Computed values

| compound | case | theory | remark | result |
|---|---|---|---|---|
| interstitial O near the interface of amorphous HfO2 on monolayer MoS2 | 0.0 Å into the monolayer MoS2 from interface 2, bonded to 1 Hf + 1 S at charge 0, bonded to 1 Hf + 1 S at charge -2 | HISS | one site in one model; a metastable level in HSE06; includes a wider rearrangement of the stack; not converged with the cell's size; the same calculation in HSE06 missed its lab check | Fermi level at the 0/-1 charge-state crossover, relative to the monolayer MoS2 VBM 2.10 eV; Fermi level at the -1/-2 charge-state crossover, relative to the monolayer MoS2 VBM 2.00 eV |
| 4H-silicon carbide | substitutional B impurity at the C site neighboring a substitutional vanadium impurity at the Si site, in its lowest form at each charge | DD-r2SCAN | not checked against measurements | relaxation volume in charge state -1 with the Fermi level at the valence band maximum 8.5 Å^3; ΔV_rel (q = -1, E_F = E_C) 8.0 Å^3; change in formation energy per unit tensile biaxial strain in the (001) plane for charge state -1 with the Fermi level at the valence band maximum -274 meV/%; lowest slope of formation energy vs. tensile strain among defect orientations, uniaxial stress along [100], charge -1, Fermi level at the valence band maximum -114 meV/%; formation energy change per unit tensile strain under [100] uniaxial stress, highest value over orientations, q = -1, E_F at the valence band maximum -99 meV/% |
| Si(111):OH (1 ML OH on the top Si atoms) after substitution of 5.2 OH nm⁻² by F | 1.15 nm² cell | r2SCAN+rVV10 | - | mean QTAIM (Bader) atomic charge in the starting surface, surface Si subsequently bonded to 1 added F 0.88 e; mean atoms-in-molecules (AIM) Bader charge after the modification for surface Si having 1 added F in its coordination shell 0.83 e; average backbond length to Si before the modification for surface Si bound to 1 of the added F (intact backbonds only) 2.351 Å; avg. Si-Si back bond length, modified surface, intact bonds, surface Si with 1 added F 2.345 Å |
| shorted MIM structure with nickel-terminated NiAl(001) plates and a (001)-oriented P4mm PbTiO3 insulator | 16 cation planes thick, ending in TiO2 below and PbO above, CsCl-type NiAl strained to fit the film, abrupt single-domain model, polarized away from the top interface | r2SCAN+rVV10 | not checked against measurements; carriers spilled into the film in r2SCAN+rVV10, so barriers and fields reflect a pinned band edge, not the interface | film-center-to-bulk ratio of out-of-plane polarization 67 % |